{"formula": "a-InGaZnO4 cooled at a rate of 3 × 10¹² K/s", "case": "O atom (bonded to 1 In, 1 Ga and 1 Zn; to 1 In, 2 Ga and 1 Zn without the defect; 2.59 Å from the defect) at interstitial H (charge -1; as a hydroxyl; nearest metals Ga at 2.4 Å, Ga at 2.4 Å, Zn at 2.5 Å, In at 3.1 Å and In at 3.2 Å)", "xc": "LAK on r2SCAN geometries", "remark": "such values missed their lab check; a learned potential made the glass; metals trap two of the electrons, and in HSE06 such forms are almost never as stable as charge +1; includes a lasting rearrangement of the glass", "oxygen-17 quadrupolar coupling C_Q [MHz]": 4.56}